Calculated properties

At the r2SCAN level, NiPt4RuSi4 (space group Pm) shows a unit-cell edge length a of 3.191 Å, a b-axis lattice constant of 7.343 Å, a lattice constant c of 6.296 Å, a crystal density of 12.24 g/cm3, an average distance from each atom to its closest neighbor of 2.436 Å and an average bond length from Ru to its 9 closest atoms of 2.594 Å.
According to LDA, the (010) AlNi5 surface (space group Pmmn) (slab thickness = 11.1 Å) has a work function of 4.34 eV.
According to PBEsol, GaRbF3 (space group P-1) has a G_VRH of 9.17 GPa, a Hill-averaged Young's modulus of 23.62 GPa, a ν_VRH of 0.288, a longitudinal wave velocity of the polycrystalline aggregate of 2.880 km/s and a polycrystalline transverse sound velocity of 1.573 km/s.
According to vdW-DF-cx, Fe6BGe2 (space group P-62m) has a density of electronic states g(E) within roughly 0.4 eV on either side of the Fermi level of 0.710 states/eV per atom, a spin polarization around the Fermi energy of -45.40 % and a maximum site-projected spin moment of 2.214 μB.
At the BEEF-vdW level, Ga3InP2Sb2 (space group C2) shows a calculated occupied-unoccupied gap of 0.121 eV.
At the HSE06 level, the (010) Co3IrRu surface (space group Imm2) (slab thickness = 5.3 Å) shows a calculated energy gap of 0.00 eV.
At the HSEsol level, Ag6Cu2Ti (space group Immm) (remark: doubtful: the run may have ended in a false, metastable or unconverged electronic or spin state) shows a magnetic moment of 0.21 μ_B/atom.
At the r2SCAN level, a B-on-N substitution (B_N) in pyrite-type SiN2 (site fraction 1/16) (remark: doubtful: two programs disagree under PBEsol) shows a substitutional energy of 4.23 eV.
At the GAM level, the (110) Al4Ru5Cr surface (space group P4/mmm) (slab thickness = 8.4 Å) (remark: doubtful: it includes the strain energy of another functional's geometry) shows a surface energy of 2.71 J/m².
According to r2SCAN, the (101) GaV5Ge2 surface (space group I4/mcm) (slab thickness = 6.4 Å) has an average distance from each atom to its closest neighbor of 2.487 Å, a slab thickness between the outermost nuclei of 5.045 Å and a separation of the closest pair of atoms of 2.416 Å.
According to r2SCAN+rVV10+SOC, Zr6V5BiC2 (space group Cm) (close pair) (remark: doubtful: the cells may differ in a second way, such as a distortion that only some of them made, so their differences needn't come from the stated change) has a density of electronic states g(E) within roughly 0.4 eV on either side of the Fermi level of 0.965 states/eV per atom.
According to r2SCAN, PtAuAg10 (space group Cm) (remark: doubtful: it includes the strain energy of another functional's geometry) has a mixing energy relative to AuAg5 and PtAg5 in the Amm2 structure of -5.670 meV atom⁻¹.
According to PBEsol, the (11-20) AlCu6Co surface (space group R-3m) (slab thickness = 6.0 Å) has a calculated energy gap of 0.00 eV.
According to LDA, the (001) RhIr surface (space group Pmmn) (slab thickness = 10.8 Å) has a density of electronic states g(E) within roughly 0.2 eV on either side of the Fermi level of 1.234 states/eV per atom.
At the r2SCAN level, a Te-on-Cl substitution (Te_Cl) (next to 1 Na and 1 Sc) in In2ScNaCl6 (space group R3) (site fraction 1/18) shows an atomic volume change ΔΩ/Ω_0 of -0.365 %.
At the HSE06 level, the (001) surface of Ni3Al (space group Pmmn) (12.8 Å film) shows a density of electronic states g(E) within roughly 0.2 eV on either side of the Fermi level of 0.430 states/eV per atom.
At the r2SCAN level, the (100) AuNbHf surface (space group P4/nmm) (slab thickness = 6.8 Å) shows a density of electronic states g(E) within roughly 0.2 eV on either side of the Fermi level of 0.974 states/eV per atom.
According to PBEsol, the (010) GaZn5Ca6 surface (space group Cmmm) (slab thickness = 15.3 Å) has a calculated energy gap of 0.00 eV.
According to r2SCAN+SOC, a Sb-on-Hg substitution (Sb_Hg) in Zn2HgCdTe4 (space group P-4m2) (site fraction 1/4) (remark: doubtful: it includes the strain energy of another functional's geometry) has a substitutional energy of 2.25 eV.
According to PBEsol, RhCoNiAl3 (space group P4mm) has a formation enthalpy of -0.78 eV per atom.
At the r2SCAN+rVV10 level, Mn6GeSn (space group Pm-3) shows a density of electronic states g(E) within roughly 0.4 eV on either side of the Fermi level of 0.576 states/eV per atom, a spin polarization around the Fermi energy of -55.10 % and a maximum site-projected spin moment of 3.760 μB.
According to HSE06, Mo5W2Nb (space group I4/mmm) has a calculated energy gap of 0.00 eV.
According to HSE06, the (001) surface of MoRh2 (space group Pnma) (4.1 Å film) has a calculated energy gap of 0.00 eV. In experiments on bulk MoRh2 (ε, hexagonal, P63/mmc), the band gap is 0 eV (a metal, no gap).
At the MS-B86bl level, the (10-11) SnAu2Sb2 surface (space group R-3m) (slab thickness = 10.6 Å) shows a density of electronic states g(E) within roughly 0.2 eV on either side of the Fermi level of 0.436 states/eV per atom.